Simulation summary

Crystal & Space group & Case & Method & Remark & Result \\
\hline
Ti2WNiSi4 & Pm & - & PET-OMat-S (machine-learned potential) & - & formation energy -0.39 eV per atom \\
intermetallic NiCu$_2$ & I4/mmm & - & LAK & doubtful & electronic density of states near the Fermi level (within about 0.2 eV) 0.551 states/eV per atom \\
In$_3$Ga$_3$N$_4$As$_2$ & Cm & (001)-plane biaxial strain: +3% & PET-OMat-S (machine-learned potential) & - & E$_{strain}$ 3.759 meV per atom; average in-plane stress (σ$_{xx}$ + σ$_{yy}$)/2 (tensile > 0) 0.307 GPa \\
lead zirconium titanium oxide (Pb$_2$ZrTiO$_6$) & I4/m & - & GGA-PBEsol & - & atomic volume 13.0 Å3/atom \\
tungsten molybdenum oxide (WMoO$_6$) & - & freestanding sheet, +2.4% uniaxial strain along the shortest lattice vector, other dimensions fixed & HSE06@PBE & doubtful & ionization energy 9.23 eV \\
SbInSe$_2$Te & - & freestanding sheet & revPBE+D3(BJ) & doubtful & E$_{vac}$ − E$_{CBM}$ 4.74 eV \\
ReSSe & P-6m2 & - & SCAN & - & electronic density of states near the Fermi level (within about 0.2 eV) 0.772 states/eV per atom \\
CaSrHf2O6 & P4/mmm & - & GGA-PBEsol & doubtful & directionally averaged hole effective mass (harmonic mean) 1.228 m_0 \\
Rb2NaFeF6 & Fm-3m & - & GGA-PBEsol & - & magnetic moment 0.50 μ_B/atom \\
Sn$_3$S$_5$Se & P3m1 & - & PBE+D3(BJ) & - & computed band-gap energy 0.77 eV \\
Ti4IrCu3 & P4/mmm & - & GGA-PBEsol & - & theoretical density 8.438 g/cm^3; average nearest-neighbour interatomic distance 2.635 Å; cell parameter a 6.184 Å; lattice constant c 2.955 Å; avg. NN distance at the Ti site (8 neighbors) 2.639 Å \\
hafnium oxide (HfO$_2$) & P4$_2$/nmc & (100)-plane biaxial strain: -3.6% & LDA & doubtful & directionally averaged hole effective mass (harmonic mean) 3.040 m_0 \\